Calculated properties

formula, symmetry, case, method, cell parameter a [Å], c lattice constant [Å], ρ_calc [g/cm3], avg. NN distance r_NN [Å], shortest center-to-vertex distance in the Cu coordination polyhedron [Å], maximum first-shell Cu–neighbour separation r_max [Å]
Ag₄CuAl₅, "P6̄m2, hexagonal", P = 1.5 GPa, DFT-PBEsol, 2.888, 21.44, 6.755, 2.695, 2.545, 2.545